Relaxed structures from a DFT study of N on Si's site near the interface of pseudomorphic Si0.75Ge0.25 on Si(001)

They can include metastable forms and reference structures, such as a clean host or a free molecule. Learned potentials proposed many of the starting structures, and made any amorphous part.

A periodic cell (Ge60NSi419, charge +1), relaxed in HSE06:
480
Lattice="12.174 12.174 0 -12.174 12.174 0 0 0 32.9198" pbc="T T T"
Si -0.613 1.856 0.685
Ge -1.831 5.474 0.708
Si 1.829 6.683 0.702
Si -6.704 7.929 0.699
Si 5.467 7.925 0.699
Ge -3.054 9.136 0.708
Ge 9.119 9.135 0.71
Ge 0.63 10.308 0.684
Si -7.904 11.566 0.71
Si 4.269 11.566 0.708
Si -4.26 12.773 0.681
Si 7.913 12.774 0.68
Si -0.608 14.028 0.685
Si -9.137 15.205 0.705
Si 3.039 15.205 0.705
Si -5.495 16.462 0.684
Si 6.68 16.462 0.682
Ge -1.83 17.648 0.711
Si 1.83 18.858 0.705
Ge 0.629 22.482 0.687
Si -6.066 6.111 2.048
Si 6.106 6.11 2.05
Ge 0.011 0.027 2.084
Si -1.205 3.633 2.103
Si 2.405 4.849 2.056
Si -2.422 7.31 2.116
Si 1.231 8.478 2.104
Si -7.317 9.739 2.084
Si 4.855 9.738 2.082
Si -3.704 10.98 2.084
Si 8.468 10.98 2.084
Ge 0.013 12.199 2.084
Si -8.515 13.39 2.077
Si 3.659 13.389 2.076
Ge -4.864 14.618 2.08
Ge 7.31 14.618 2.079
Si -1.203 15.805 2.103
Si 2.407 17.023 2.057
Si -2.423 19.483 2.119
Si 1.232 20.652 2.106
Ge 4.248 5.497 3.437
Si -4.263 6.711 3.435
Ge 4.25 17.672 3.437
Si -4.264 18.884 3.436
Si -3.01 3.03 3.477
Si 0.603 4.276 3.46
Si -0.592 7.893 3.476
Si -9.134 9.137 3.466
Si 3.039 9.136 3.465
Si -5.505 10.354 3.461
Si 6.667 10.352 3.46
Ge -1.869 11.569 3.498
Ge 10.304 11.57 3.497
Si -10.31 12.786 3.467
Si 1.866 12.785 3.467
Si -6.705 13.97 3.461
Si 5.469 13.97 3.46
Si -3.009 15.202 3.478
Si 0.604 16.449 3.459
Si -0.592 20.067 3.476
Si 3.609 7.319 4.842
Si -4.879 8.517 4.789
Si 7.293 8.515 4.79
Si -1.2 9.708 4.831
Si -9.706 10.976 4.825
Si 2.468 10.975 4.825
Si -6.086 12.177 4.841
Si 6.088 12.177 4.84
Si 3.611 19.495 4.842
Si -1.2 21.882 4.829
Ge 1.209 2.437 4.874
Ge -3.641 4.88 4.856
Si 0.005 6.077 4.86
Si -2.454 13.418 4.9
Si 9.719 13.42 4.898
Ge 1.21 14.608 4.872
Ge -7.305 15.8 4.88
Ge 4.869 15.8 4.879
Ge -3.641 17.052 4.856
Si 0.005 18.251 4.858
Si 1.823 6.681 6.23
Ge -6.693 7.886 6.21
Ge 5.479 7.881 6.21
Ge -3.04 9.078 6.207
Ge 0.621 10.369 6.228
Si -7.912 11.619 6.205
Si 4.261 11.618 6.204
Si -4.289 12.815 6.229
Si 7.885 12.817 6.227
Si 1.823 18.856 6.228
Ge -3.039 21.252 6.205
Ge 0.62 22.544 6.226
Si -0.643 1.828 6.279
Si 3.03 3.05 6.293
Si -1.79 5.464 6.258
Si -0.639 13.998 6.279
Si 3.03 15.223 6.291
Si -5.466 16.425 6.27
Si 6.708 16.427 6.269
Si -1.789 17.637 6.256
Si 0 0.03 7.65
Si 2.429 4.878 7.634
Si -2.454 7.246 7.626
Si 1.21 8.498 7.588
Ge -7.29 9.791 7.608
Ge 4.882 9.786 7.604
Ge -3.635 10.976 7.622
Ge 8.541 10.976 7.617
Si -8.517 13.4 7.628
Si 3.656 13.399 7.628
Si -4.872 14.613 7.629
Si 7.303 14.614 7.628
Si -1.216 15.824 7.646
Si 2.428 17.052 7.629
Si -6.096 18.222 7.635
Si 6.079 18.226 7.631
Si -2.453 19.419 7.624
Si 1.209 20.672 7.586
Si -1.219 3.652 7.651
Si 0.003 12.202 7.655
Si 0.614 4.267 9.012
Si 4.261 5.438 9.007
Si -4.273 6.648 8.984
Ge -0.619 7.915 9.01
Ge 3.008 9.142 9.01
Si -5.462 10.361 9.019
Si 6.713 10.355 9.008
Si -1.797 11.576 9.035
Si 10.377 11.577 9.032
Si -10.34 12.805 8.998
Si 1.839 12.803 9.005
Si -6.698 14.03 8.994
Si 5.477 14.03 8.989
Si -3.049 15.204 9.005
Si 9.121 15.206 9.012
Si 0.614 16.44 9.008
Si 4.26 17.618 8.996
Si -4.271 18.819 8.982
Ge -0.619 20.09 9.009
Ge 3.005 21.319 9.008
Si 1.256 2.453 10.369
Si -3.699 4.847 10.371
Si 0.026 6.077 10.394
Ge 3.662 7.268 10.424
Ge -4.862 8.502 10.391
Ge 7.317 8.502 10.385
Si -1.22 9.762 10.422
Si -9.798 10.988 10.383
Si 2.384 10.983 10.392
Ge -6.053 12.21 10.401
Ge 6.12 12.201 10.386
Si -2.444 13.387 10.378
Si 9.732 13.385 10.379
Si 1.254 14.629 10.37
Si -7.31 15.812 10.406
Si 4.865 15.82 10.391
Si -3.692 17.015 10.364
Si 0.026 18.249 10.393
Ge 3.657 19.442 10.417
Si -1.22 21.937 10.42
Ge -1.858 5.512 11.745
Ge -1.856 17.683 11.743
Ge -0.581 1.796 11.757
Si 3.04 3.041 11.785
Si 1.809 6.67 11.805
Si -6.681 7.871 11.812
Si 5.507 7.87 11.813
Si -3.038 9.163 11.79
Si 9.138 9.163 11.789
Si 0.61 10.338 11.78
Ge -7.957 11.577 11.78
Ge 4.235 11.569 11.786
Si -4.216 12.818 11.815
Si 7.952 12.803 11.8
Ge -0.584 13.969 11.756
Si 3.046 15.229 11.77
Si -5.484 16.431 11.772
Si 6.673 16.438 11.775
Si 1.807 18.845 11.804
Si 0.608 22.516 11.779
Si 1.243 8.522 13.137
Si 7.32 14.631 13.135
Si 1.237 20.697 13.133
Ge -1.217 3.662 13.185
Si 2.45 4.862 13.161
Si -2.482 7.341 13.154
Ge -7.302 9.71 13.203
Ge 4.905 9.702 13.219
Si -3.647 10.973 13.165
Si 8.531 10.971 13.167
Si 0.009 12.13 13.172
Si -8.575 13.396 13.185
Si 3.611 13.413 13.156
Si -4.841 14.648 13.164
Ge -1.222 15.833 13.187
Si 2.447 17.039 13.162
Si -6.072 18.235 13.178
Si 6.071 18.243 13.193
Si -2.477 19.514 13.15
Si 0.013 24.305 13.176
Si 0.651 4.256 14.533
Si 4.266 5.478 14.538
Si -4.277 6.704 14.541
Ge -0.621 7.947 14.524
Si -1.824 11.556 14.528
Si 10.353 11.563 14.524
Si 1.828 12.74 14.524
Ge -6.698 14.004 14.544
Ge 5.476 14.004 14.534
Si 9.09 15.253 14.544
Si 0.649 16.422 14.527
Si -4.258 18.881 14.55
Ge -0.621 20.121 14.52
Si 3.025 9.102 14.567
Si 6.767 10.346 14.6
Si -5.445 10.358 14.563
Si -10.362 12.714 14.568
Si -3.067 15.281 14.589
Si 4.229 17.664 14.574
Si 3.007 21.273 14.574
Ge 1.237 2.417 15.931
Si -3.662 4.892 15.917
Ge 0.026 6.071 15.941
Si 3.671 7.293 15.919
Si -4.874 8.523 15.915
Si -1.236 9.773 15.937
Si 2.43 10.939 15.911
Si -6.1 12.145 15.936
Si 6.085 12.153 15.935
Ge -2.465 13.394 15.922
Ge 9.718 13.402 15.915
Ge 1.228 14.583 15.923
Si -7.292 15.862 15.934
Si 4.871 15.855 15.934
Ge 0.021 18.239 15.927
Si -1.231 21.951 15.928
Si 7.365 8.501 15.968
Si -9.771 10.889 15.967
Si -3.634 17.116 15.974
Si 3.605 19.489 15.972
Si -0.616 1.833 17.317
Si -1.846 5.463 17.303
Si 1.875 6.705 17.318
Si -6.707 7.914 17.279
Si 5.498 7.923 17.279
Si -3.056 9.126 17.288
Si 0.602 10.36 17.284
Si -7.937 11.545 17.286
Si 4.249 11.557 17.279
Si -4.306 12.764 17.315
Si 7.88 12.774 17.307
Si -0.621 13.998 17.317
Si -9.087 15.232 17.311
Si 3.074 15.222 17.302
Si 6.699 16.447 17.287
Si -5.464 16.458 17.293
Si -1.789 17.7 17.378
Si 1.78 18.885 17.391
Si -2.964 21.295 17.361
Si 0.547 22.473 17.36
Si -6.088 6.093 18.647
Si -2.436 7.302 18.648
Si 1.222 8.536 18.648
Si -7.386 9.707 18.643
Si 4.868 9.74 18.644
Si -8.513 13.385 18.648
Si 3.655 13.389 18.648
Si -4.878 14.616 18.649
Si 7.302 14.613 18.65
Si -6.009 18.299 18.646
Si -0.001 0.002 18.655
Si -1.212 3.653 18.668
Si 2.481 4.882 18.669
Si -3.697 10.934 18.659
Si 8.512 10.952 18.653
Si -0.017 12.173 18.66
Si -1.228 15.824 18.662
Si 2.444 17.038 18.662
Si -2.17 19.57 18.845
Si 0.956 20.615 18.845
Si 0.631 4.27 20.011
Si 4.32 5.509 20.019
Si -4.257 6.678 20.009
Si -0.606 7.913 20.003
Si 3.038 9.159 20.01
Si -5.536 10.316 20.013
Si 6.691 10.342 20.011
Si 10.379 11.456 19.983
Si -1.854 11.554 20.009
Si -10.344 12.783 20.007
Si 1.804 12.836 20.004
Si -6.695 14 20.014
Si 5.479 14 20.01
Si -3.053 15.217 20.015
Si 9.147 15.164 20.012
Si 0.572 16.542 19.985
Si 4.266 17.656 20.016
Si -4.158 18.911 20.035
N -0.607 20.088 20.006
Si 2.94 21.273 20.036
Si -0.089 18.53 21.17
Si -1.13 21.645 21.171
Si 1.221 2.435 21.364
Si -3.644 4.836 21.363
Si 0.004 6.09 21.367
Si 3.652 7.324 21.367
Si -4.874 8.505 21.369
Si 7.296 8.521 21.375
Si -1.222 9.736 21.365
Si -9.732 10.961 21.371
Si 2.424 10.997 21.364
Si -6.089 12.166 21.366
Si 6.088 12.172 21.366
Si 9.763 13.31 21.367
Si -2.444 13.388 21.366
Si 1.189 14.687 21.364
Si -7.3 15.833 21.369
Si 4.87 15.827 21.369
Si -3.661 17.045 21.37
Si 3.656 19.482 21.373
Si -1.818 17.734 22.647
Si 1.768 18.932 22.65
Si 0.599 22.442 22.647
Si -0.606 1.81 22.715
Si 3.044 3.049 22.724
Si -1.824 5.469 22.72
Si 1.828 6.702 22.725
Si -6.694 7.911 22.734
Si 5.472 7.915 22.734
Si -3.047 9.126 22.725
Si 0.604 10.359 22.72
Si -7.908 11.566 22.732
Si 4.257 11.577 22.723
Si -4.264 12.776 22.727
Si 7.921 12.765 22.72
Si -0.615 14.015 22.714
Si 3.033 15.234 22.716
Si -5.483 16.437 22.734
Si 6.7 16.426 22.725
Si -2.988 21.245 22.651
Si 8.573 10.928 24.031
Si -1.196 15.878 24.026
Si 2.382 17.072 24.027
Si -0.024 24.297 24.027
Si -1.219 3.64 24.078
Si 2.431 4.873 24.083
Si 6.079 6.088 24.09
Si -2.437 7.296 24.08
Si 1.217 8.531 24.08
Si -7.299 9.74 24.088
Si 4.87 9.748 24.08
Si -3.65 10.954 24.087
Si -0.001 12.187 24.079
Si -8.523 13.393 24.08
Si 3.645 13.404 24.078
Si -4.87 14.607 24.081
Si 7.311 14.597 24.079
Si 6.085 18.254 24.082
Si -2.441 19.475 24.089
Si 1.221 20.7 24.089
Si 0.605 4.256 25.438
Si 4.255 5.477 25.446
Si -4.262 6.691 25.443
Si -0.61 7.914 25.439
Si -9.125 9.134 25.445
Si 3.044 9.136 25.441
Si -5.475 10.348 25.448
Si 6.726 10.332 25.406
Si -1.824 11.574 25.441
Si 10.353 11.555 25.433
Si -10.363 12.752 25.404
Si 1.824 12.789 25.44
Si -6.697 14 25.443
Si 5.477 14 25.432
Si -3.031 15.25 25.405
Si 9.13 15.212 25.441
Si 0.602 16.449 25.43
Si 4.228 17.667 25.404
Si -4.267 18.867 25.446
Si -0.61 20.088 25.441
Si 1.208 2.414 26.778
Si -3.657 4.864 26.801
Si -0.005 6.085 26.8
Si 3.648 7.307 26.799
Si -4.866 8.519 26.802
Si 7.307 8.523 26.799
Si -1.215 9.743 26.8
Si -9.74 10.958 26.798
Si 2.436 10.962 26.799
Si -6.087 12.176 26.803
Si 6.102 12.164 26.775
Si -2.426 13.416 26.782
Si 9.741 13.386 26.797
Si 1.215 14.619 26.793
Si -7.308 15.823 26.801
Si 4.85 15.835 26.773
Si -3.655 17.042 26.8
Si -0.004 18.264 26.804
Si 3.649 19.477 26.795
Si -1.216 21.911 26.804
Si 4.272 11.562 28.148
Si -4.257 12.797 28.149
Si -9.138 15.205 28.148
Si 6.678 16.436 28.147
Si -0.608 1.824 28.159
Si -1.832 5.474 28.16
Si 1.823 6.696 28.159
Si -6.696 7.908 28.154
Si 5.478 7.911 28.154
Si -3.041 9.135 28.162
Si 9.13 9.133 28.163
Si 0.612 10.35 28.159
Si -7.915 11.568 28.162
Si 7.91 12.78 28.153
Si -0.607 14.011 28.159
Si 3.043 15.222 28.153
Si -5.483 16.43 28.161
Si -1.831 17.65 28.163
Si 1.826 18.872 28.16
Si 0.612 22.522 28.161
Si -1.219 3.65 29.525
Si 2.432 4.864 29.511
Si 6.079 6.084 29.517
Si -2.44 7.302 29.517
Si 1.22 8.524 29.52
Si -7.303 9.735 29.512
Si 4.873 9.736 29.512
Si -3.649 10.969 29.515
Si 8.519 10.961 29.523
Si -12.17 12.174 29.52
Si 0.006 12.179 29.515
Si -8.524 13.394 29.525
Si 3.658 13.393 29.511
Si -4.875 14.607 29.525
Si 7.291 14.607 29.511
Si -1.218 15.829 29.53
Si 2.437 17.046 29.518
Si 6.077 18.257 29.518
Si -2.442 19.475 29.519
Si 1.222 20.698 29.523
Si 0.614 4.262 30.881
Si 4.253 5.475 30.884
Si -4.273 6.697 30.873
Si -0.611 7.908 30.87
Si -9.119 9.125 30.882
Si 3.054 9.125 30.879
Si 6.69 10.35 30.88
Si -5.481 10.354 30.873
Si -1.821 11.577 30.875
Si 10.35 11.574 30.878
Si -10.347 12.783 30.887
Si 1.833 12.783 30.878
Si -6.701 14.001 30.893
Si 5.473 14.001 30.889
Si -3.05 15.214 30.886
Si 9.118 15.213 30.876
Si 0.617 16.439 30.884
Si 4.255 17.654 30.89
Si -4.274 18.87 30.877
Si -0.611 20.082 30.871
Si 1.219 2.437 32.248
Si -3.68 4.866 32.227
Si 0.019 6.096 32.237
Si -4.9 8.518 32.23
Si 7.273 8.515 32.235
Si -1.221 9.737 32.211
Si -9.699 10.96 32.234
Si 2.475 10.961 32.23
Si 6.085 12.172 32.249
Si 9.739 13.394 32.249
Si 1.223 14.61 32.244
Si -3.68 17.041 32.232
Si 0.02 18.271 32.239
Si -1.222 21.91 32.214
Si 3.648 7.301 32.255
Si -6.088 12.171 32.25
Si -2.431 13.393 32.252
Si -7.318 15.827 32.256
Si 4.856 15.827 32.255
Si 3.65 19.478 32.26

A periodic cell (Ge60NSi419, net moment 1 μB), relaxed in HSE06:
480
Lattice="12.174 12.174 0 -12.174 12.174 0 0 0 32.9198" pbc="T T T"
Si -0.618 1.854 0.685
Ge -1.835 5.472 0.708
Si 1.824 6.681 0.703
Si -6.709 7.925 0.701
Si 5.462 7.923 0.699
Ge -3.058 9.134 0.708
Ge 9.115 9.134 0.709
Ge 0.625 10.307 0.686
Si -7.909 11.562 0.712
Si 4.265 11.565 0.709
Si -4.264 12.771 0.682
Si 7.909 12.773 0.68
Si -0.613 14.028 0.688
Si -9.142 15.202 0.706
Si 3.035 15.204 0.706
Si -5.5 16.46 0.684
Si 6.676 16.461 0.682
Ge -1.834 17.647 0.711
Si 1.826 18.856 0.705
Ge 0.625 22.48 0.686
Si -6.068 6.11 2.05
Si 6.105 6.109 2.05
Ge 0.01 0.026 2.084
Si -1.206 3.632 2.103
Si 2.404 4.848 2.057
Si -2.423 7.309 2.117
Si 1.23 8.477 2.105
Si -7.319 9.738 2.085
Si 4.854 9.738 2.082
Si -3.705 10.979 2.086
Si 8.467 10.98 2.083
Ge 0.012 12.199 2.086
Si -8.516 13.388 2.078
Si 3.658 13.389 2.077
Ge -4.865 14.617 2.08
Ge 7.309 14.618 2.079
Si -1.204 15.806 2.104
Si 2.406 17.023 2.058
Si -2.423 19.483 2.118
Si 1.23 20.651 2.107
Ge 4.248 5.496 3.437
Si -4.263 6.711 3.435
Ge 4.25 17.671 3.438
Si -4.263 18.885 3.434
Si -3.01 3.029 3.477
Si 0.603 4.275 3.459
Si -0.592 7.893 3.476
Si -9.134 9.136 3.467
Si 3.039 9.136 3.465
Si -5.505 10.353 3.461
Si 6.667 10.353 3.458
Ge -1.869 11.569 3.498
Ge 10.303 11.569 3.497
Si -10.309 12.785 3.467
Si 1.866 12.784 3.467
Si -6.705 13.97 3.461
Si 5.469 13.97 3.461
Si -3.008 15.203 3.478
Si 0.604 16.449 3.46
Si -0.592 20.067 3.476
Si 3.613 7.32 4.841
Si -4.876 8.518 4.79
Si 7.297 8.518 4.787
Si -1.196 9.709 4.83
Si -9.703 10.977 4.826
Si 2.471 10.975 4.826
Si -6.082 12.178 4.841
Si 6.089 12.177 4.84
Si 3.614 19.496 4.844
Si -1.198 21.883 4.829
Ge 1.213 2.436 4.872
Ge -3.638 4.88 4.855
Si 0.009 6.077 4.859
Si -2.45 13.42 4.899
Si 9.721 13.42 4.897
Ge 1.213 14.609 4.873
Ge -7.302 15.801 4.879
Ge 4.871 15.799 4.88
Ge -3.637 17.055 4.854
Si 0.008 18.252 4.858
Si 1.827 6.683 6.23
Ge -6.689 7.887 6.211
Ge 5.484 7.886 6.207
Ge -3.035 9.08 6.206
Ge 0.625 10.369 6.229
Si -7.908 11.621 6.205
Si 4.264 11.618 6.206
Si -4.283 12.819 6.227
Si 7.888 12.816 6.227
Si 1.826 18.857 6.229
Ge -3.036 21.253 6.205
Ge 0.623 22.544 6.226
Si -0.637 1.826 6.276
Si 3.035 3.052 6.292
Si -1.785 5.463 6.256
Si -0.635 13.999 6.28
Si 3.033 15.223 6.293
Si -5.461 16.429 6.267
Si 6.711 16.426 6.269
Si -1.785 17.639 6.256
Si -1.209 3.65 7.645
Si 2.437 4.881 7.633
Si -2.444 7.247 7.623
Si 1.218 8.499 7.59
Ge -7.282 9.794 7.609
Ge 4.889 9.788 7.606
Ge -3.624 10.98 7.619
Ge 8.546 10.977 7.619
Si -8.509 13.404 7.628
Si 3.662 13.399 7.629
Si -4.862 14.619 7.626
Si 7.308 14.614 7.628
Si -1.209 15.827 7.646
Si 2.434 17.053 7.63
Si -6.086 18.23 7.63
Si 6.086 18.227 7.631
Si -2.446 19.422 7.624
Si 1.214 20.674 7.587
Si 0.005 0.031 7.65
Si 0.01 12.204 7.656
Si 0.621 4.267 9.008
Si 4.273 5.45 8.998
Si -4.261 6.648 8.979
Ge -0.611 7.917 9.01
Ge 3.015 9.144 9.014
Si -5.45 10.367 9.014
Si 6.72 10.357 9.012
Si -1.789 11.58 9.036
Si 10.383 11.577 9.033
Si -10.333 12.808 8.996
Si 1.846 12.803 9.008
Si -6.687 14.038 8.989
Si 5.483 14.028 8.991
Si -3.041 15.209 9.006
Si 9.134 15.201 9.003
Si 0.621 16.442 9.01
Si 4.268 17.618 8.996
Si -4.263 18.824 8.982
Ge -0.613 20.091 9.011
Ge 3.013 21.321 9.007
Si 1.263 2.456 10.368
Si -3.677 4.842 10.357
Si 0.038 6.077 10.393
Ge 3.675 7.271 10.427
Ge -4.844 8.507 10.38
Ge 7.327 8.505 10.389
Si -1.209 9.766 10.421
Si -9.789 10.992 10.381
Si 2.396 10.985 10.396
Ge -6.036 12.22 10.394
Ge 6.128 12.202 10.392
Si -2.432 13.394 10.38
Si 9.739 13.386 10.38
Si 1.262 14.631 10.371
Si -7.291 15.829 10.393
Si 4.873 15.82 10.391
Si -3.679 17.023 10.364
Si 0.035 18.252 10.394
Ge 3.668 19.444 10.415
Si -1.212 21.939 10.422
Ge -1.844 5.51 11.742
Ge -1.846 17.69 11.748
Ge -0.574 1.794 11.758
Si 3.058 3.067 11.761
Si 1.819 6.674 11.806
Si -6.66 7.873 11.797
Si 5.518 7.873 11.819
Si -3.025 9.167 11.788
Si 9.148 9.163 11.795
Si 0.619 10.344 11.782
Ge -7.939 11.588 11.766
Ge 4.246 11.569 11.794
Si -4.203 12.828 11.817
Si 7.962 12.8 11.806
Ge -0.575 13.977 11.761
Si 3.052 15.231 11.773
Si -5.47 16.442 11.772
Si 6.702 16.427 11.754
Si 1.818 18.848 11.803
Si 0.618 22.518 11.779
Si -2.463 7.343 13.148
Si 1.255 8.527 13.136
Si -8.543 13.432 13.146
Si 7.33 14.629 13.137
Si 1.25 20.7 13.133
Ge -1.208 3.661 13.187
Si 2.459 4.867 13.163
Si -6.056 6.059 13.154
Ge -7.276 9.718 13.18
Ge 4.921 9.703 13.23
Si -3.631 10.98 13.162
Si 8.544 10.969 13.176
Si 0.02 12.136 13.174
Si 3.62 13.416 13.161
Si -4.819 14.664 13.166
Ge -1.207 15.844 13.195
Si 2.457 17.043 13.164
Si -6.056 18.241 13.187
Si -2.465 19.517 13.161
Si 0.023 24.305 13.178
Si -3.074 3.073 14.548
Si 0.659 4.256 14.537
Si 4.276 5.482 14.54
Si -4.253 6.703 14.531
Ge -0.607 7.95 14.523
Si 10.366 11.548 14.54
Si -1.812 11.565 14.53
Si 1.836 12.749 14.53
Si -10.323 12.761 14.511
Ge -6.68 14.018 14.534
Ge 5.484 14.003 14.541
Si 0.655 16.443 14.544
Si 4.291 17.646 14.519
Ge -0.607 20.124 14.529
Si 3.039 21.282 14.546
Si 3.034 9.106 14.569
Si 6.785 10.337 14.617
Si -5.428 10.364 14.556
Si -3.053 15.302 14.601
Si -4.245 18.886 14.566
Ge 1.243 2.412 15.932
Si -3.654 4.889 15.915
Ge 0.031 6.073 15.941
Si 3.677 7.298 15.922
Si -4.842 8.526 15.903
Si -1.219 9.78 15.934
Si 2.439 10.944 15.913
Si -9.707 10.956 15.88
Si 6.093 12.149 15.941
Si -6.073 12.161 15.925
Ge -2.447 13.408 15.922
Ge 9.724 13.393 15.92
Ge 1.237 14.595 15.928
Si -7.283 15.865 15.935
Si 4.878 15.859 15.934
Si 3.699 19.47 15.883
Si 7.395 8.501 15.999
Si -3.609 17.134 16.003
Ge 0.031 18.259 15.959
Si -1.211 21.941 15.955
Si 0.645 22.554 17.246
Si -0.61 1.813 17.328
Si -1.841 5.458 17.304
Si 1.878 6.706 17.32
Si -6.668 7.918 17.261
Si 5.502 7.923 17.286
Si -3.033 9.13 17.284
Si 0.613 10.367 17.288
Si -7.904 11.562 17.268
Si 4.253 11.561 17.285
Si -4.286 12.776 17.313
Si 7.886 12.766 17.315
Si -0.612 14.012 17.324
Si -9.083 15.231 17.31
Si 3.074 15.242 17.314
Si 6.706 16.446 17.287
Si -5.46 16.463 17.298
Si 1.911 18.879 17.277
Si -1.787 17.742 17.439
Si -2.935 21.263 17.421
Si 1.377 20.756 18.53
Si -6.084 6.095 18.642
Si -2.432 7.3 18.647
Si 1.222 8.537 18.649
Si -7.27 9.744 18.621
Si -8.509 13.382 18.645
Si 3.658 13.399 18.649
Si -1.22 3.639 18.666
Si 2.456 4.872 18.67
Si 6.104 6.107 18.659
Si 4.866 9.741 18.65
Si 8.513 10.943 18.661
Si -3.644 10.952 18.653
Si 0.003 12.186 18.662
Si -4.876 14.619 18.654
Si 7.302 14.608 18.65
Si -1.229 15.833 18.671
Si 2.432 17.067 18.664
Si 0.003 24.316 18.657
Si -2.243 19.546 18.995
Si 0.613 4.258 20.013
Si 4.275 5.495 20.027
Si -4.254 6.673 20.008
Si -0.606 7.911 20.004
Si -9.084 9.149 19.989
Si 3.033 9.163 20.015
Si -5.463 10.338 20.007
Si 6.687 10.335 20.021
Si 10.386 11.386 20.002
Si -1.824 11.567 20.013
Si -10.345 12.772 20.002
Si 1.808 12.858 20.011
Si -6.697 13.998 20.015
Si 5.478 14.002 20.014
Si 9.145 15.144 20.017
Si -3.059 15.224 20.025
Si 0.538 16.604 20.003
Si 4.263 17.664 20.01
Si -4.256 18.88 20.047
N -1.061 19.938 20.345
Si -0.248 18.546 21.227
Si -1.248 21.538 21.227
Si 1.209 2.42 21.362
Si -3.648 4.825 21.36
Si -0.007 6.083 21.367
Si 3.629 7.321 21.374
Si -4.878 8.502 21.366
Si 7.263 8.51 21.399
Si -1.225 9.735 21.366
Si -9.749 10.937 21.354
Si 2.416 11.005 21.365
Si -6.094 12.161 21.365
Si 6.08 12.17 21.369
Si 9.764 13.272 21.355
Si -2.449 13.39 21.371
Si 1.172 14.722 21.354
Si -7.32 15.823 21.375
Si 4.861 15.832 21.365
Si -3.695 17.036 21.394
Si 3.629 19.49 21.355
Si 1.704 18.94 22.613
Si 0.553 22.395 22.611
Si -0.619 1.79 22.711
Si 3.026 3.036 22.726
Si -1.834 5.46 22.72
Si 1.81 6.696 22.73
Si -6.715 7.907 22.721
Si 5.44 7.913 22.749
Si -3.053 9.12 22.726
Si 0.599 10.357 22.723
Si -7.929 11.554 22.721
Si 4.247 11.58 22.727
Si -4.273 12.773 22.731
Si 7.914 12.759 22.722
Si -0.621 14.02 22.718
Si 3.018 15.245 22.713
Si -5.51 16.422 22.748
Si 6.69 16.426 22.723
Si -1.864 17.675 22.719
Si -3.061 21.266 22.723
Si 2.355 17.094 24.004
Si -0.036 24.263 24.005
Si -1.228 3.626 24.072
Si 2.417 4.864 24.084
Si 6.06 6.082 24.099
Si -2.447 7.289 24.08
Si 1.203 8.527 24.084
Si -7.313 9.734 24.083
Si 4.845 9.749 24.092
Si -3.66 10.948 24.087
Si 8.52 10.936 24.076
Si -0.01 12.187 24.077
Si -8.539 13.378 24.079
Si 3.63 13.411 24.075
Si -4.889 14.595 24.094
Si 7.302 14.595 24.074
Si -1.233 15.843 24.072
Si 6.071 18.256 24.075
Si -2.478 19.464 24.111
Si 1.205 20.694 24.085
Si 0.591 4.246 25.437
Si -4.276 6.688 25.439
Si -0.623 7.908 25.441
Si 3.024 9.134 25.45
Si -5.488 10.342 25.445
Si 6.685 10.339 25.438
Si 10.34 11.549 25.432
Si -1.834 11.57 25.442
Si -10.385 12.734 25.394
Si 1.814 12.79 25.44
Si -6.717 13.986 25.448
Si 5.465 14.001 25.429
Si -3.059 15.222 25.438
Si 9.12 15.207 25.439
Si 0.59 16.448 25.429
Si 4.205 17.669 25.391
Si -0.63 20.082 25.44
Si 3.033 21.302 25.439
Si 4.237 5.47 25.452
Si -4.294 18.859 25.469
Si 1.196 2.401 26.772
Si -3.667 4.86 26.797
Si -0.015 6.077 26.799
Si 3.634 7.303 26.803
Si -4.878 8.515 26.801
Si 7.285 8.52 26.813
Si -1.227 9.739 26.8
Si -9.753 10.95 26.795
Si 2.421 10.964 26.803
Si -6.101 12.165 26.807
Si 6.074 12.172 26.791
Si -2.444 13.397 26.802
Si 9.733 13.38 26.794
Si 1.206 14.621 26.793
Si -7.322 15.814 26.804
Si 4.836 15.839 26.764
Si -3.674 17.032 26.815
Si -0.017 18.262 26.804
Si 3.637 19.475 26.791
Si -1.23 21.906 26.803
Si 3.021 3.022 28.147
Si 6.665 16.435 28.142
Si -0.619 1.82 28.158
Si -1.843 5.47 28.159
Si 1.811 6.691 28.161
Si -6.708 7.904 28.151
Si 5.46 7.907 28.165
Si -3.053 9.131 28.162
Si 9.117 9.13 28.166
Si 0.599 10.349 28.162
Si -7.93 11.56 28.163
Si 4.251 11.565 28.16
Si -4.273 12.782 28.161
Si 7.9 12.778 28.152
Si -0.615 14.008 28.16
Si 3.035 15.221 28.152
Si -5.5 16.421 28.171
Si -1.842 17.646 28.165
Si 1.815 18.87 28.158
Si 0.599 22.517 28.16
Si -1.227 3.647 29.524
Si 2.422 4.858 29.51
Si 6.066 6.079 29.524
Si -2.449 7.298 29.516
Si 1.211 8.521 29.521
Si -7.313 9.729 29.512
Si 4.86 9.735 29.518
Si -3.661 10.959 29.523
Si 8.51 10.959 29.523
Si -0.003 12.178 29.518
Si 12.17 12.17 29.519
Si -8.533 13.387 29.526
Si 3.645 13.397 29.518
Si -4.886 14.599 29.532
Si 7.282 14.607 29.508
Si -1.226 15.826 29.533
Si 2.429 17.046 29.517
Si 6.069 18.254 29.515
Si -2.451 19.473 29.521
Si 1.213 20.695 29.522
Si 0.605 4.259 30.882
Si 4.241 5.47 30.887
Si -4.281 6.694 30.872
Si -0.619 7.905 30.87
Si 3.043 9.123 30.883
Si -5.492 10.347 30.878
Si 6.682 10.348 30.881
Si -1.829 11.574 30.878
Si 10.342 11.572 30.877
Si -10.356 12.778 30.888
Si 1.823 12.784 30.883
Si -6.711 13.995 30.897
Si 5.467 14 30.889
Si -3.058 15.21 30.888
Si 9.11 15.212 30.875
Si 0.61 16.437 30.884
Si 4.248 17.652 30.89
Si -4.282 18.867 30.878
Si -0.618 20.079 30.871
Si 3.046 21.295 30.883
Si 1.213 2.435 32.247
Si -3.685 4.864 32.227
Si 0.014 6.095 32.237
Si -4.906 8.513 32.233
Si 7.267 8.514 32.235
Si -1.226 9.735 32.212
Si -9.705 10.957 32.234
Si 2.469 10.961 32.232
Si 6.08 12.171 32.25
Si 9.734 13.393 32.248
Si 1.217 14.611 32.248
Si -3.685 17.038 32.233
Si 0.016 18.27 32.239
Si -1.227 21.908 32.213
Si 3.641 7.299 32.257
Si -6.095 12.166 32.253
Si -2.436 13.391 32.255
Si -7.325 15.824 32.258
Si 4.852 15.826 32.255
Si 3.645 19.475 32.261
